tetragonal CaTi₄O₉ (calcium titanium oxide) [P4/n, #85] by r2SCAN -> DOS effective mass m_d* of the conduction band 2.8 m_e, 300 K effective density of conduction-band states N_C 1.2e+20 per cm³, energy separation to the next conduction band 0.77 eV, m_h 4.5 m_e, m_h* (DOS) 11 m_e, valence band effective density of states N_v at room temperature 8.9e+20 per cm³
Cs3SbO3 [P213] by r2SCAN+rVV10 -> DOS effective mass m_d* of the conduction band 10 m_e, 300 K effective density of conduction-band states N_C 8.3e+20 per cm³, energy separation to the next conduction band 0.00 eV, m_h 4.1 m_e, m_h* (DOS) 7.6 m_e, valence band effective density of states N_v at room temperature 5.3e+20 per cm³
orthorhombic Rb₂YF₅ (rubidium yttrium fluoride) [Pnma, #62] by r2SCAN -> DOS effective mass m_d* of the conduction band 0.52 m_e, 300 K effective density of conduction-band states N_C 9.5e+18 per cm³, energy separation to the next conduction band 0.83 eV, m_h 16 m_e, m_h* (DOS) 16 m_e, valence band effective density of states N_v at room temperature 1.6e+21 per cm³
NaBaClF2 [P4mm] by r2SCAN -> DOS effective mass m_d* of the conduction band 0.56 m_e, 300 K effective density of conduction-band states N_C 1.1e+19 per cm³, energy separation to the next conduction band 0.95 eV, m_h 4.2 m_e, m_h* (DOS) 10 m_e, valence band effective density of states N_v at room temperature 8.2e+20 per cm³